With r²SCAN, we obtain for the MgInBi (110) surface [F-43m, no. 216] (5.0 Å thin film) a mean nearest-neighbor separation of 2.939 angstrom, a distance between the top and bottom atomic planes of the slab of 3.420 angstrom and a shortest interatomic distance of 2.866 angstrom. With GGA-PBEsol, we obtain for the MnPd4 (001) surface [I4/m, no. 87] (3.9 Å thin film) (remark: not the ground state) a mean nearest-neighbor separation of 2.602 angstrom, a distance between the top and bottom atomic planes of the slab of 1.916 angstrom and a shortest interatomic distance of 2.602 angstrom. With HSE06+D3, we obtain for a two-dimensional structure of NbSe2I2 [C2/m, no. 12] (1 ML) a mean nearest-neighbor separation of 2.614 angstrom, an out-of-plane distance between the outermost atoms of 4.347 angstrom, a cell parameter a of 7.135 angstrom and a cell length b of 12.00 angstrom. Calculations on the (100) surface of KAuO2 [Cmcm] (6.5 Å film) with HSE yield a mean nearest-neighbor separation of 2.141 angstrom, a distance between the top and bottom atomic planes of the slab of 4.299 angstrom and a shortest interatomic distance of 1.987 angstrom. Calculations on a thin (100)-oriented layer of ScPd2Cu (t_film ≈ 10 Å, surface ∥ parent {110}_tet, Au replacing the outermost Cu) with GGA-PBEsol yield a mean nearest-neighbor separation of 2.667 angstrom, an out-of-plane distance between the outermost atoms of 8.365 angstrom and a distance from a substituted site to the nearest host atom in the film of 2.784 angstrom. Calculations on the (100) surface of LuAgTe2 [P-421m] (10.3 Å film) with HSE yield a mean nearest-neighbor separation of 2.812 angstrom, a distance between the top and bottom atomic planes of the slab of 10.48 angstrom and a shortest interatomic distance of 2.705 angstrom. Calculations on the Mg2HfO4 (100) surface [C2/m, no. 12] (21.1 Å thin film) with HSE yield a mean nearest-neighbor separation of 1.964 angstrom, a distance between the top and bottom atomic planes of the slab of 19.14 angstrom and a shortest interatomic distance of 1.899 angstrom. Calculations on the (001) surface of Sr2PdIn2 [C2/m] (11.0 Å film) with r²SCAN yield a mean nearest-neighbor separation of 2.956 angstrom, a distance between the top and bottom atomic planes of the slab of 8.359 angstrom and a shortest interatomic distance of 2.708 angstrom.